Calculated properties

polar orthorhombic (Pca21) ZrO2 with Al on 3.12% of the cation sites and V on 3.12% of the cation sites, 0 GPa, one Zr30AlVO64 quasirandom supercell, spatially uniform +P to −P switching, tetragonal pathway by GGA-PBEsol (remark: the same calculation in r2SCAN+rVV10 missed its lab check; real films switch at far lower fields) → theoretical intrinsic coercivity from the steepest slope of the polarization-reversal path, forward 7.7 MV/cm, homogeneous-switching coercive field from the path's steepest slope, backward 6.7 MV/cm
polar orthorhombic (Pca21) ZrO2 with Ca on 3.12% of the cation sites and W on 3.12% of the cation sites, 0 GPa, one Zr30CaWO64 quasirandom supercell, spatially uniform +P to −P switching, tetragonal pathway by r2SCAN+rVV10 (remark: this method missed its lab check; real films switch at far lower fields) → theoretical intrinsic coercivity from the steepest slope of the polarization-reversal path, forward 9.7 MV/cm, homogeneous-switching coercive field from the path's steepest slope, backward 7.7 MV/cm
polar orthorhombic (Pca21) HfO2 with La on 6.25% of the cation sites and Nb on 6.25% of the cation sites, (001) thin film, in-plane biaxial strain 0%, one Hf28La2Nb2O64 quasirandom supercell, homogeneous ferroelectric switching along the polar/spacer layer-exchange path by r2SCAN+rVV10 (remark: this method missed its lab check; real films switch at far lower fields) → theoretical intrinsic coercivity from the steepest slope of the polarization-reversal path, forward 12.7 MV/cm, homogeneous-switching coercive field from the path's steepest slope, backward 27.5 MV/cm
Al0.75Sc0.25N (wurtzite), Hf content 6.25% of cation sites, compensating cation vacancies 2.08% of cation sites, biaxially strained (-1%) (0001) film, single Al32Sc12Hf3N48 SQS, coherent polarization reversal through the layered hexagonal phase by r2SCAN+rVV10 (remark: this method missed its lab check; real films switch at far lower fields) → theoretical intrinsic coercivity from the steepest slope of the polarization-reversal path, forward 24.1 MV/cm, homogeneous-switching coercive field from the path's steepest slope, backward 23.6 MV/cm